Computed values

PBEsol run on Sr2ScAu4Ga3 (#115), neutral Au_{Ga} (5-fold site), 30-atom cell finished: density of states within about 0.4 eV of the Fermi energy = 0.543 states/eV per atom